With harmonic transition-state theory on rev-vdW-DF2, we obtain for the reaction CH3CH* → CH2CH* + H* on Ir(111) (remark: this method missed its lab check on barriers) a log10 of the forward rate constant in s⁻¹ (200 °C) of 10.2, a log10 of the forward rate constant in s⁻¹ (300 °C) of 10.7, a log10 of the forward rate constant in s⁻¹ (400 °C) of 11.0 and a log10 of the backward rate constant in s⁻¹ (300 °C, per site at unit coverages) of 7.5.